Within HSE06+rVV10 on r²SCAN+rVV10 geometries, one Nb atom on free-standing monolayer 1H-WSe2 with one Se vacancy in the upper face (remark: the same calculation in r2SCAN+rVV10 missed its lab check) is found to have a binding energy at the global-minimum site with respect to the free atom, positive if bound of 5.57 eV and an energy at the most stable site relative to an adatom on the pristine sheet of -3.80 eV. Within rev-vdW-DF2 on r²SCAN+rVV10 geometries, one Hf atom on suspended graphene containing a single C vacancy (remark: the same calculation in r2SCAN+rVV10 missed its lab check) is found to have a binding energy at the global-minimum site with respect to the free atom, positive if bound of 8.74 eV, a transition-state energy for penetration relative to the free atom of -3.59 eV, an energy at the most stable site relative to an adatom on the pristine sheet of -7.12 eV and a ΔETS for passing through the sheet (ref. adatom on pristine sheet) of -1.98 eV.